crystal	symmetry	system	measured	theory	remark	surface energy [J/m²]
manganese cobalt silicide Mn3CoSi4	R3	(2-1-13) surface plane	-	r2SCAN	-	1.94
Ti2BN	R-3m	(0001) surface plane	-	r2SCAN	-	2.56
cadmium metagermanate perovskite	Pnma	(012) surface plane	-	r2SCAN	-	0.91
ordered BaTe1.5Se1.5	Cm	(110) surface plane	-	r2SCAN	-	0.30
lanthanum copper arsenide LaCuAs2	P4/nmm	(112) surface plane	-	r2SCAN+rVV10	-	1.05
lithium silver gold fluoride Li7Ag32AuF40	P4	(100) surface plane	-	r2SCAN	-	0.44
CsNO3 (cesium nitrate)	Pnma	(211) surface plane	-	r2SCAN+rVV10	-	0.23
La32CTe23	I-4	(100) surface plane	-	r2SCAN+rVV10	-	0.91
CuC12As4N12F31	P1	(100) surface plane	-	r2SCAN+rVV10	perhaps lowered by a distortion	0.13
rubidium cerium gadolinium sulfide Rb7Ce4GdS12	P2/m	(001) surface plane	-	r2SCAN+rVV10	-	0.55
barium iridium tantalum oxide Ba2IrTaO6	Fm-3m	(211) surface plane	-	r2SCAN	-	1.58
zinc palladium tantalum oxide Zn7PdTa16O48	C2/m	(110) surface plane	-	r2SCAN	-	1.05
Li8ThO6	R-3	(2-1-13) surface	-	r2SCAN	-	0.73
WPd3	P63/mmc	(21-31) surface	-	r2SCAN	-	1.96
Y2AlC	P63/mmc	(10-11) surface	-	r2SCAN	perhaps lowered by a distortion	0.72
AlAs	P42/mnm	(301) surface	-	r2SCAN	-	0.69
thallium strontium oxide Tl4Sr3O5	P2_1/m	(001) surface plane	-	r2SCAN	-	0.07
copper aluminum oxide CuAl3O6	R-3	(11-23) surface plane	-	r2SCAN+U	-	1.80
TlBa2Ga3Te2Se6	P2/m	(010) surface plane	-	r2SCAN	-	0.37
nickel gallium nitride Ni4GaN	Cmmm	(010) surface plane	-	r2SCAN	-	0.59
GaAlN2	Pna21	(100) surface	-	r2SCAN	-	2.14
SiO2	I-42d	(100) surface	SiO2 (amorphous): mean surface energy 0.27 J/m² (surface enthalpy)	r2SCAN	perhaps lowered by a distortion	1.68
anti-CdI2-type Ti2O	P-3m1	(0001) surface	-	r2SCAN	-	1.81
Cu2O (copper(I) oxide)	C2/m	(601) surface plane	-	r2SCAN+U+rVV10	may be polar	1.11
scandium iron silicide Sc2Fe3Si5	P4/mnc	(001) surface plane	-	r2SCAN	-	1.74
Mg2CdS3	Fdd2	(132) surface	-	r2SCAN	-	0.61
Co2SiP	C2/m	(31-2) surface, no spin	-	r2SCAN	perhaps lowered by a distortion	1.68
magnesium gallium iodide MgGa2I8	C2/m	(001) surface plane	-	r2SCAN+rVV10	perhaps lowered by a distortion	0.22
Zr-Ga compound ZrGa2	P6_3/mmc	(21-30) surface plane	-	r2SCAN	-	1.44
strontium tin sulfide SrSnS2	R-3m	(0001) surface plane	-	r2SCAN	-	0.11
AlWO3(OH)3	P6_3	(11-20) surface plane	-	r2SCAN+rVV10	-	0.85
Si5O(PO4)6 (silicon oxide phosphate)	R-3	(01-12) surface plane	-	r2SCAN+rVV10	-	1.59